DFT results

- HfTi3O8 in Cmmm, +1.5% biaxial strain in the (100) plane: r²SCAN largest Ti–ligand distance in the first coordination shell 2.053 Å, perpendicular strain ε_⊥ along the (100) normal -0.627 %
- ZrTiSi2 in Pmm2, at 15 GPa: GGA-PBE (remark: doubtful) largest Ti–ligand distance in the first coordination shell 2.839 Å
- orthorhombic TiVSi4 in Amm2, biaxially strained by +3.6% in the (001) plane: GGA-PBEsol largest Ti–ligand distance in the first coordination shell 2.768 Å, perpendicular strain ε_⊥ along the (001) normal -2.400 %
- orthorhombic SrPbTi2O6 in Pmm2, +2.4% axial strain in the [010] direction: GGA-PBE largest Ti–ligand distance in the first coordination shell 2.058 Å, average transverse strain -2.070 %